crystal	space group	system	functional	remark	result
titanium aluminum nitride (Ti5Al2N3)	R-3m	-	r2SCAN	-	lattice parameter along the a axis 2.978 Å; c-axis lattice parameter 48.19 Å
indium bromide (InBr2)	Pnna	(001) facet, d_slab = 10.3 Å	HSE06	-	ionization energy 7.16 eV
Ba-Au-Ga compound BaAuGa2	-	(001) thin film, slab thickness of about 14 Å, indexed in the ordered cell, Ga atoms nearest the surface replaced with Al	r2SCAN	-	work function φ 3.53 eV
scandium niobium oxide (ScNbO4)	Pnc2	substitutional tantalum on the niobium site (Ta(Nb)), 1 out of 8	PBEsol	doubtful: the cell isn't fully relaxed	substitution energy -0.62 eV
ordered Hf0.75Ti0.25S0.5Se1.5	C2/m	-	r2SCAN+rVV10	-	calculated max. energy gap near EF 0.323 eV; calculated energy gap between occupied and unoccupied states 0.323 eV
RuIrCo	I4mm	-	r2SCAN	-	lattice parameter along the a axis 2.674 Å; c-axis lattice parameter 10.84 Å
Pd-In compound Pd2In3	P-3m1	substitutional antimony on the indium site (Sb(In)) (11-fold site), 1 out of 18	LDA	doubtful	electronic DOS in a window of about ±0.4 eV centered on the Fermi energy 0.318 states/eV per atom
CuGa2Te4	-	(101) film, about 10 Å thick (on the ordered crystal's own axes)	HSE06	-	work function φ 5.35 eV